Computed values

When a Sc dopant on a Zr site (ScZr) in TiZr₂O₆ [P4₂/mnm, no. 136] is calculated with r2SCAN, against HSE06's band edges, the deepest defect energy level (above the VBM or below the CBM, whichever is closer) is 0.50 eV and the dopant acceptor level above the VBM is 0.50 eV.
We ran r2SCAN+rVV10, against HSE06's band edges on the Al interstitial (Alᵢ) in GaIn₇P₈ [F-43m, no. 216] and found that its deepest defect energy level (above the VBM or below the CBM, whichever is closer) is 0.61 eV.
We ran r2SCAN+rVV10, against HSE06's band edges on interstitial H in Ba3In2P4 [C2/c] and found that its deepest defect energy level (above the VBM or below the CBM, whichever is closer) is 0.77 eV, its defect donor level below the conduction band edge is 1.05 eV, its acceptor CTL w.r.t. VBM is 0.77 eV and its formation energy of interstitial H⁺ with the Fermi level at the valence band maximum is 0.30 eV.
When the Fe interstitial (Feᵢ) in CdHg₂MgS₄ [I-42m, no. 121] is calculated with r2SCAN+rVV10, against HSE06's band edges, the deepest defect energy level (above the VBM or below the CBM, whichever is closer) is 0.82 eV.
We ran r2SCAN, against HSE06's band edges on the C interstitial (Cᵢ) in S12A7 [I-4, no. 82] and found that its deepest defect energy level (above the VBM or below the CBM, whichever is closer) is 1.34 eV.
When a B dopant on a C site (BC) in copper(I) thiocyanate [P6₃mc, no. 186] is calculated with r2SCAN, against HSE06's band edges, the deepest defect energy level (above the VBM or below the CBM, whichever is closer) is 0.85 eV and the acceptor CTL w.r.t. VBM is 0.85 eV.
We ran r2SCAN+rVV10, against HSE06's band edges on interstitial Cu in Bi2Se3 [C2/m] and found that its deepest defect energy level (above the VBM or below the CBM, whichever is closer) is 0.23 eV.
When the H interstitial (Hᵢ) in Zn₂MgTe₃ [Cc, no. 9] is calculated with r2SCAN+rVV10, against HSE06's band edges, the deepest defect energy level (above the VBM or below the CBM, whichever is closer) is 1.04 eV, the defect donor level below the conduction band edge is 1.54 eV, the acceptor CTL w.r.t. VBM is 1.04 eV and the formation energy of interstitial H⁺ with the Fermi level at the valence band maximum is 1.00 eV.
We ran r2SCAN+rVV10, against HSE06's band edges on a P dopant on a S site (PS) in Cd₃MgS₄ [P-43m, no. 215] and found that its deepest defect energy level (above the VBM or below the CBM, whichever is closer) is 1.24 eV, its acceptor CTL w.r.t. VBM is 1.24 eV, its classical carrier capture barrier ΔE_b is 0.53 eV and its acceptor-related emission peak energy is 0.99 eV.
We ran r2SCAN, against HSE06's band edges on the Ga interstitial (Gaᵢ) in zinc metagermanate ilmenite and found that its deepest defect energy level (above the VBM or below the CBM, whichever is closer) is 0.42 eV.
We ran r2SCAN, against HSE06's band edges on Na on Sr's site in Sr2HfO4 [P42/ncm] and found that its deepest defect energy level (above the VBM or below the CBM, whichever is closer) is 1.13 eV, its acceptor CTL w.r.t. VBM is 1.13 eV, its classical carrier capture barrier ΔE_b is 1.90 eV and its acceptor-related emission peak energy is 3.06 eV.
We ran r2SCAN+rVV10, against HSE06's band edges on a Be dopant on an Al site (BeAl) in BiAl₂P [I-42d, no. 122] and found that its deepest defect energy level (above the VBM or below the CBM, whichever is closer) is 0.05 eV and its dopant acceptor level above the VBM is 0.05 eV.
When B on Si's site in 3C-SiC [F-43m] is calculated with a hydrogen-like model (on r2SCAN's band mass) (remark: a hydrogen-like estimate), the deepest defect energy level (above the VBM or below the CBM, whichever is closer) is 0.18 eV and the acceptor CTL w.r.t. VBM is 0.18 eV.
When a N dopant on a Te site (NTe) in SnGe₇Te₈ [R3m, no. 160] is calculated with a hydrogen-like model (on r2SCAN+rVV10's band mass) (remark: a hydrogen-like estimate), the deepest defect energy level (above the VBM or below the CBM, whichever is closer) is 0.00 eV and the nitrogen acceptor depth relative to the valence band edge is 0.00 eV.
When the H interstitial (Hᵢ) in half-Heusler SnPtZr is calculated with r2SCAN+rVV10, against HSE06's band edges, the deepest defect energy level (above the VBM or below the CBM, whichever is closer) is 0.41 eV, the defect donor level below the conduction band edge is 0.41 eV, the acceptor CTL w.r.t. VBM is 0.91 eV and the formation energy of interstitial H⁺ with the Fermi level at the valence band maximum is 0.90 eV.
We ran r2SCAN+rVV10, against HSE06's band edges on the H interstitial (Hᵢ) in DyK₃As₂S₈ [C2/c, no. 15] (remark: 4f levels left out) and found that its deepest defect energy level (above the VBM or below the CBM, whichever is closer) is 1.15 eV, its defect donor level below the conduction band edge is 1.15 eV, its acceptor CTL w.r.t. VBM is 1.62 eV and its formation energy of interstitial H⁺ with the Fermi level at the valence band maximum is -0.27 eV.